Simulation summary

Within PET-OMAD-S (machine-learned potential), ordered LiTa0.5Nb0.5O3 (space group #146) (+1.2% biaxial strain in the (0001) plane) is found to have an atomic volume of 10.7 Å³ per atom.
Within PW91, Hg2AsCl (space group #160) is found to have an atomic volume of 29.3 Å³ per atom.